{"formula": "(001)-oriented rock-salt NbC surface", "case": "film thickness 13.5 Å", "xc": "PBE", "density of electronic states g(E) within roughly 0.2 eV on either side of the Fermi level [states/eV per atom]": 0.344}
{"formula": "Ti₄N₄Cl₃Br", "sg": "Fmm2", "case": "2D form, 1 layer thick", "xc": "PBE+D3(BJ)", "remark": "doubtful", "E_vac − E_VBM [eV]": 6.52}
{"formula": "rock-salt LiCl", "sg": "Fm-3m", "case": "neutral chlorine vacancy defect, supercell of 32 atoms", "xc": "PBEsol", "net μ_spin per cell [Bohr magnetons]": 1, "maximum local spin moment [Bohr magnetons]": 0.015}
{"formula": "YCBr", "sg": "C2/m", "case": "2D form, 2 ML", "xc": "PBE+D3(BJ)", "average nearest-neighbor distance ⟨d_NN⟩ [Å]": 2.175, "thickness t measured between outermost atomic centres [Å]": 16.51, "average layer-to-layer distance [Å]": 9.814}
{"formula": "CoNi3Si8", "sg": "Pm-3m", "case": "neutral Si vacancy, 24-atom cell", "xc": "vdW-DF2", "density of electronic states g(E) within roughly 0.4 eV on either side of the Fermi level [states/eV per atom]": 0.284}
{"formula": "Al4Sb3As", "sg": "P-43m", "xc": "PBE", "bulk modulus B_0 [GPa]": 53}
{"formula": "(11-20)-oriented GaInN₂ surface", "sg": "R-3m", "case": "film thickness 4.8 Å", "xc": "PBE+D3(BJ)", "workfunction [eV]": 4.54}
{"formula": "Mg3Zn4O7", "sg": "R3m", "case": "neutral Zn vacancy (site 2 of 4), 42-atom cell, from the pure elements", "xc": "PBE", "energy of formation [eV]": 5.41}
{"formula": "Sc₂InAl₂N₅", "sg": "R-3m", "case": "magnesium replacing scandium, 16.7% Mg-doped", "xc": "PBEsol", "a [Å]": 3.080, "c-axis length [Å]": 37.54, "average distance from the dopant site to its 6 nearest neighbors [Å]": 2.212, "atomic volume change ΔΩ/Ω_0 [%]": -0.610}
{"formula": "TaWMo₂Se₈", "sg": "Pmm2", "case": "neutral tantalum-on-molybdenum antisite defect (site 2 of 2), 24-atom supercell, referenced to the pure elements", "xc": "PET-OMat-S (machine-learned potential)", "remark": "doubtful: it includes the strain energy of another functional's geometry", "energy of formation [eV]": -0.40}
{"formula": "HfSSe", "sg": "P2/m", "case": "2D form, 2 ML", "xc": "PET-OMat-S+D3(BJ) (machine-learned potential)", "cleaving energy [J/m2]": 0.42}
{"formula": "B2 FeTi", "xc": "PET-OMat-S (machine-learned potential)", "bulk modulus B_0 [GPa]": 183}
{"formula": "W₂ReO₉", "sg": "Cmmm", "case": "phosphorus replacing oxygen (site 1 of 4), sublattice concentration 1/18", "xc": "PBEsol", "substitution energy [eV]": 4.30}
{"formula": "Au", "sg": "Fm-3m", "case": "(111) surface, 11.8 Å film", "observed": "Au (Fm-3m): mean surface energy 1.4 J/m² (solid-vapor)", "xc": "PBEsol", "surface energy [J/m2]": 1.00}
{"formula": "Ge₂Sc₂Te₅", "sg": "P-3m1", "xc": "HSE06", "calculated widest gap in the density of states around E_F [eV]": 1.029, "calculated energy of the lowest unoccupied state relative to the highest occupied state [eV]": 1.029}
{"formula": "(001)-oriented B20 NiSi surface", "sg": "P2₁3", "case": "film thickness 6.7 Å", "xc": "PBEsol", "surface energy [J/m2]": 1.12}